Computed values

formula; case; method; remark; result
Si(100)-(2×1):OH,H (one pair per dimer, OH confined to one side of the dimer row); reaction Si-H* + SiMe3(NMe2) → Si-SiMe3* + HNMe2 (SiMe3(NMe2) = (dimethylamino)trimethylsilane), surface cell area 1.18 nm²; ωB97M-V//r²SCAN+rVV10; r2SCAN+rVV10 missed its lab check on barriers; "ΔE‡ (from the adsorbed state) 1.50 eV; apparent barrier (transition state vs. separated reactants) 0.71 eV"
a-SiO₂ (4.1 OH/nm²); reaction O-H* + Si(OH)(OtBu)3 → O-Si(OH)(OtBu)2* + tBuOH (Si(OH)(OtBu)3 = tris(tert-butoxy)(hydroxy)silane), surface cell area 1.45 nm²; optB88-vdW//r²SCAN+rVV10; "r2SCAN+rVV10 missed its lab check on barriers; one patch of a glass that a learned potential made; the slab has a lower form"; "ΔE‡ (from the adsorbed state) 1.48 eV; apparent barrier (transition state vs. separated reactants) -0.39 eV"
Cu₂O(100) slab with 5.6 bridge-bonded OH per nm² (native Cu oxide model); "reaction C2H3O2* + H2 → AcOH + H* at a full inhibitor layer of acetic acid (bound by AcOH + OH* → C2H3O2* + H2O; 5.6 per nm²), surface cell area 1.43 nm²"; HSE06-D3(BJ)//r²SCAN+rVV10; "r2SCAN+rVV10 missed its lab check on layers' densities and losses; a lower path may exist; the reference surface relaxed to a lower form"; "ΔE‡ (from the adsorbed state) 0.78 eV; apparent barrier (transition state vs. separated reactants) 0.74 eV"
amorphous Si3N4 with 4.3 NH2 and 4.3 NH per nm²; reaction MoOF4 → MoOF3* + F*, 1.16 nm² cell; optB88-vdW//r²SCAN+rVV10; "r2SCAN+rVV10 missed its lab check on barriers; an electron probably moves on adsorption; its edge-sharing tetrahedra may be unusually reactive; one patch of a glass that a learned potential made; the slab has a lower form"; ΔE‡ (from the adsorbed state) 1.10 eV
H-terminated 4H-SiC(0001) (one H per surface Si atom); reaction Si-H* + HfCl4 → Si-Cl* + HfHCl3, surface cell area 0.98 nm²; ωB97M-V//r²SCAN+rVV10; "r2SCAN+rVV10 missed its lab check on barriers; on the hexagonally stacked one of this polytype's two terraces"; "ΔE‡ (from the adsorbed state) 1.61 eV; apparent barrier (transition state vs. separated reactants) 1.20 eV"
clean Si(001)-(2×1); "reaction SbH3(g) → SbH2* + H* (dissociative adsorption; SbH2 goes to the Si atom and H to the Ge atom) at the two atoms of one dimer (bare Si and bare Ge), 2.36 nm² supercell"; r²SCAN+rVV10; "this method missed its lab check on barriers; a lower path may exist"; "transition-state energy relative to the adsorbed state 0.62 eV; apparent activation energy (TS relative to the separated reactants) -0.41 eV; activation energy for the back reaction 1.83 eV"
(2×1)-reconstructed Ge(100) carrying one Cl on every dimer atom; etch step (*Ge)2(*GeCl)GeCl + HCl(g) → (*Ge)2GeCl2 + *GeHCl (HCl breaking the Ge-Ge dimer bond), 1.28 nm² supercell; r²SCAN+rVV10; this method missed its lab check on barriers; "ΔE‡ relative to the adsorbed state 1.50 eV; energy of the transition state relative to the isolated reactants 1.35 eV; energy barrier for the back reaction 1.25 eV; overall energy barrier (largest energy rise from any state to any later state) 1.50 eV"
hydroxylated α-Al₂O₃(0001) with 15.3 bridging OH/nm²; "reaction O-H* + O-Si(OEt)3* → (O)2Si(OEt)2* + EtOH (later ligand exchange; following O-H* + Si(OEt)4 → O-Si(OEt)3* + EtOH; the grafted Si is bonded to one O of the surface), 1.37 nm² supercell"; r²SCAN+rVV10; this method missed its lab check on barriers; "ΔE‡ 1.22 eV; backward barrier from the adsorbed products 0.85 eV"
hydrogenated amorphous silicon, with 10% H (modelled as H12Si108); reaction Si-Si + H2 → Si-H + H-Si of one molecule with one Si-Si bond, at one 2.36 Å bond picked as typical, with the attacked Si bonded to 4 Si, and the leaving Si to 4 Si at angles of 88°, 102° and 111° to the bond; rev-vdW-DF2 on r²SCAN+rVV10 geometries; "barely checked against measurements; a learned potential made the glass; other bonds change too; probably about 0.2 eV too low, to judge by coupled cluster on molecules"; activation energy relative to the molecule's lowest-energy state next to the bond 1.47 eV
amorphous Hf2Si2O5N2; reaction Hf-N + NH3 → Hf-NH2 + H-N of one molecule with one Hf-N bond, at one 2 Å bond picked as typical, with the attacked Hf bonded to 5 O and 1 N, and the leaving N to 2 Si and 1 Hf at angles of 100° and 139° to the bond; r²SCAN on r²SCAN+rVV10 geometries; "barely checked against measurements; a learned potential made the glass; other bonds change too; probably about 0.2 eV too low, to judge by coupled cluster on molecules; the search is unsure in glasses with a metal; includes the molecule's move from another atom, where it may react more easily; the attacked bond doesn't fully break; a higher saddle may lie on the way"; activation energy relative to the molecule's lowest-energy state next to the bond 1.41 eV
a-HfO₂ (6.7 OH/nm²); "reaction C3H9Si* + H2O → C3H10OSi + H* at a full inhibitor layer of methoxytrimethylsilane (bound by SiMe3(OMe) + H* → SiC3H9* + CH4O; 2.5 per nm²), surface cell area 1.19 nm²"; rev-vdW-DF2//r²SCAN+rVV10; "r2SCAN+rVV10 missed its lab check on layers' densities and losses; one patch of a glass that a learned potential made"; "ΔE‡ (from the adsorbed state) 2.03 eV; apparent barrier (transition state vs. separated reactants) 1.18 eV; E(adsorbed products) − E(separated reactants) -0.21 eV; ΔE_rxn (separated reactants → separated products) 0.41 eV; by-product desorption energy 0.62 eV"